[r2SCAN meta-GGA] SrAg2GeS4 [#23]: Ag-projected mean phonon frequency = 74 cm-1, Sr-projected mean phonon frequency = 85 cm-1, Ge-projected mean phonon frequency = 210 cm-1, S-projected mean phonon frequency = 232 cm-1
[r2SCAN meta-GGA] Ba3ScRhO6 [R-3c]: Ba-projected mean phonon frequency = 111 cm-1, Sc-projected mean phonon frequency = 289 cm-1, Rh-projected mean phonon frequency = 242 cm-1, O-projected mean phonon frequency = 378 cm-1
[r2SCAN+rVV10] HgCdTe2 [#8]: Hg-projected mean phonon frequency = 58 cm-1, Cd-projected mean phonon frequency = 94 cm-1, Te-projected mean phonon frequency = 107 cm-1
[r2SCAN meta-GGA] Sc4SeS5 [#12]: Sc-projected mean phonon frequency = 204 cm-1, Se-projected mean phonon frequency = 150 cm-1, S-projected mean phonon frequency = 230 cm-1
[r2SCAN+U+rVV10] TlMnCl3 [#62]: Tl-projected mean phonon frequency = 43 cm-1, Mn-projected mean phonon frequency = 148 cm-1, Cl-projected mean phonon frequency = 157 cm-1
[r2SCAN+rVV10] YAuSe2 [#31]: Y-projected mean phonon frequency = 121 cm-1, Au-projected mean phonon frequency = 61 cm-1, Se-projected mean phonon frequency = 148 cm-1
[r2SCAN+rVV10] Bi2Hg3S2Cl8 [#12]: Bi-projected mean phonon frequency = 81 cm-1, Hg-projected mean phonon frequency = 71 cm-1, S-projected mean phonon frequency = 281 cm-1, Cl-projected mean phonon frequency = 147 cm-1
[r2SCAN meta-GGA] AgSbO3 [#12]: Ag-projected mean phonon frequency = 87 cm-1, Sb-projected mean phonon frequency = 232 cm-1, O-projected mean phonon frequency = 455 cm-1
[r2SCAN meta-GGA] CsIOF4 [Pnma]: Cs-projected mean phonon frequency = 55 cm-1, I-projected mean phonon frequency = 200 cm-1, O-projected mean phonon frequency = 447 cm-1, F-projected mean phonon frequency = 242 cm-1
[r2SCAN meta-GGA] NiInCr4Se8 [#216]: DOS-weighted average phonon frequency ωav = 173 cm-1, Debye temp. (from avg. phonon frequency) = 333 K, largest frequency gap in the phonon band structure = 0 cm-1, zero-point vibrational energy (ZPVE) = 32.3 meV per atom, specific heat at constant volume at 298 K = 0.323 kJ/(kg K)
[r2SCAN meta-GGA] ZrTi7N8 [#225]: Zr-projected mean phonon frequency = 227 cm-1, Ti-projected mean phonon frequency = 241 cm-1, N-projected mean phonon frequency = 521 cm-1
[r2SCAN meta-GGA] Cu4NiSi2S7 [#1]: DOS-weighted average phonon frequency ωav = 243 cm-1, Debye temp. (from avg. phonon frequency) = 466 K, largest frequency gap in the phonon band structure = 46 cm-1, zero-point vibrational energy (ZPVE) = 45.1 meV per atom, specific heat at constant volume at 298 K = 0.513 kJ/(kg K)
[r2SCAN+U] Ba3Fe2SnO9 [#164]: Ba-projected mean phonon frequency = 119 cm-1, Fe-projected mean phonon frequency = 240 cm-1, Sn-projected mean phonon frequency = 205 cm-1, O-projected mean phonon frequency = 331 cm-1
[r2SCAN meta-GGA] NdRh4B4 [#137]: Nd-projected mean phonon frequency = 124 cm-1, Rh-projected mean phonon frequency = 164 cm-1, B-projected mean phonon frequency = 443 cm-1
[r2SCAN meta-GGA] SrAgTeF [#129]: Ag-projected mean phonon frequency = 68 cm-1, Sr-projected mean phonon frequency = 116 cm-1, Te-projected mean phonon frequency = 99 cm-1, F-projected mean phonon frequency = 228 cm-1
[r2SCAN meta-GGA] pyrochlore Lu2Ru2O7: Lu-projected mean phonon frequency = 114 cm-1, Ru-projected mean phonon frequency = 250 cm-1, O-projected mean phonon frequency = 445 cm-1
[r2SCAN+rVV10] Ta2Te3 [C2/m]: Ta-projected mean phonon frequency = 124 cm-1, Te-projected mean phonon frequency = 128 cm-1
[r2SCAN+rVV10] Ba2MnTeSe2 [#62]: Ba-projected mean phonon frequency = 84 cm-1, Mn-projected mean phonon frequency = 166 cm-1, Te-projected mean phonon frequency = 96 cm-1, Se-projected mean phonon frequency = 120 cm-1
[r2SCAN meta-GGA] NiGe2 [#64]: Ni-projected mean phonon frequency = 170 cm-1, Ge-projected mean phonon frequency = 154 cm-1
[r2SCAN+rVV10] RbPSe2S [#71]: Rb-projected mean phonon frequency = 66 cm-1, P-projected mean phonon frequency = 381 cm-1, Se-projected mean phonon frequency = 119 cm-1, S-projected mean phonon frequency = 241 cm-1
[r2SCAN+U] CaW2O6 [#12]: Ca-projected mean phonon frequency = 192 cm-1, W-projected mean phonon frequency = 176 cm-1, O-projected mean phonon frequency = 461 cm-1
[r2SCAN+U] Ba2CaCuMn2F14 [C2/c]: Ba-projected mean phonon frequency = 93 cm-1, Ca-projected mean phonon frequency = 224 cm-1, Cu-projected mean phonon frequency = 215 cm-1, Mn-projected mean phonon frequency = 309 cm-1, F-projected mean phonon frequency = 278 cm-1
[r2SCAN meta-GGA] Sr(OH)2 [#62]: Sr-projected mean phonon frequency = 137 cm-1, O-projected mean phonon frequency = 328 cm-1, H-projected mean phonon frequency = 1609 cm-1
[r2SCAN meta-GGA] PdVO4 [#109]: DOS-weighted average phonon frequency ωav = 391 cm-1, Debye temp. (from avg. phonon frequency) = 749 K, largest frequency gap in the phonon band structure = 0 cm-1, zero-point vibrational energy (ZPVE) = 72.7 meV per atom, specific heat at constant volume at 298 K = 0.496 kJ/(kg K)
[r2SCAN+U] CaNiCoF6 [#102]: Ca-projected mean phonon frequency = 245 cm-1, Ni-projected mean phonon frequency = 227 cm-1, Co-projected mean phonon frequency = 213 cm-1, F-projected mean phonon frequency = 281 cm-1
[r2SCAN meta-GGA] Tb2Ti2O5S2 [#139]: Tb-projected mean phonon frequency = 125 cm-1, Ti-projected mean phonon frequency = 316 cm-1, O-projected mean phonon frequency = 408 cm-1, S-projected mean phonon frequency = 254 cm-1
[r2SCAN meta-GGA] PrMgPt [#189]: Pr-projected mean phonon frequency = 95 cm-1, Mg-projected mean phonon frequency = 220 cm-1, Pt-projected mean phonon frequency = 73 cm-1
[r2SCAN meta-GGA] YScOSe2 [P4/nmm]: DOS-weighted average phonon frequency ωav = 213 cm-1, Debye temp. (from avg. phonon frequency) = 409 K, largest frequency gap in the phonon band structure = 17 cm-1, zero-point vibrational energy (ZPVE) = 39.6 meV per atom, specific heat at constant volume at 298 K = 0.363 kJ/(kg K)
[r2SCAN meta-GGA] Na2B2S5 [#62]: Na-projected mean phonon frequency = 119 cm-1, B-projected mean phonon frequency = 649 cm-1, S-projected mean phonon frequency = 249 cm-1
[r2SCAN+U] Bi12VO20 [I23]: DOS-weighted average phonon frequency ωav = 263 cm-1, Debye temp. (from avg. phonon frequency) = 505 K, largest frequency gap in the phonon band structure = 143 cm-1, zero-point vibrational energy (ZPVE) = 49.0 meV per atom, specific heat at constant volume at 298 K = 0.241 kJ/(kg K)
[r2SCAN meta-GGA] cristobalite-type GeO2 [#92]: Ge-projected mean phonon frequency = 300 cm-1, O-projected mean phonon frequency = 492 cm-1
[r2SCAN+U] MnFeSiO4 [#62]: Mn-projected mean phonon frequency = 189 cm-1, Fe-projected mean phonon frequency = 193 cm-1, Si-projected mean phonon frequency = 577 cm-1, O-projected mean phonon frequency = 471 cm-1